Formula & Case & Functional & Remark & Lower-bound estimate of the decadic logarithm of the uptake-rate ratio of Cu(111) to hydroxylated Si3N4 at 150 °C & Lower-bound estimate of the decadic logarithm of the uptake-rate ratio of Cu(111) to hydroxylated Si3N4 at 250 °C & Lower-bound estimate of the decadic logarithm of the uptake-rate ratio of Cu(111) to hydroxylated Si3N4 at 350 °C & Upper-bound log₁₀ uptake-rate ratio, Cu(111)/hydroxylated Si3N4, at 150 °C & Upper-bound log₁₀ uptake-rate ratio, Cu(111)/hydroxylated Si3N4, at 250 °C & Upper-bound log₁₀ uptake-rate ratio, Cu(111)/hydroxylated Si3N4, at 350 °C \\
\hline
bare Cu(111) against β-Si3N4(0001) with OH and NH densities of 6.0 and 6.0 nm⁻² & initial uptake of dimethylbis(methylcyclopentadienyl)hafnium with no inhibitor, precursor at 10 Pa & transition-state theory on optB88-vdW//r²SCAN+rVV10 (no better than guessing on published processes) & r2SCAN+rVV10 missed its lab check on sticking probabilities; first steps on ideal surfaces, not a film's selectivity; the limits are for a further step that takes 1 s or no time; the slab has a lower form; this approach missed its lab check on selectivity; uptake on Cu(111) may be too high & -8.4 & -6.6 & -5.3 & -4.9 & -4.2 & -3.6 \\